crystal	space group	method	remark	shear modulus (Hill average) [GPa]	Young's modulus (Hill average) [GPa]	Poisson's ratio (Hill average)	longitudinal speed of sound in a polycrystal [km/s]	transverse speed of sound in a polycrystal [km/s]	elastic Debye temperature [K]
monoclinic NiFeO2	No. 12	CHGNet 0.3.0 (machine-learned potential)	doubtful: it relaxed to a cell whose proportions differ from the given one's by over 8%	36.41	96.79	0.329	4.829	2.437	378.5